First-principles data

CuAl2 (space group I4/mcm, no. 140), freestanding 1.1 nm (100) film, 11 atomic layers, both faces Al-terminated and cut 1.09 Å above the next Al layer, with 3.5 H atoms/nm² adsorbed in an ordered layer on the top face by RPBE on rescaled r²SCAN geometries (remark: not checked against measurements; partly reconstructed from the ideal cut) → adsorption energy per H atom relative to ½ H2 (negative = bound, no ZPE) -0.18 eV
Rh (space group Fm-3m, no. 225), freestanding 1.21 nm (110) film, 9 atomic layers, with 9.8 H atoms/nm² adsorbed in an ordered layer on the top face by DFT (r2SCAN) (remark: not checked against measurements; magnetic here, unlike the bulk, perhaps spuriously) → adsorption energy per H atom relative to ½ H2 (negative = bound, no ZPE) -0.52 eV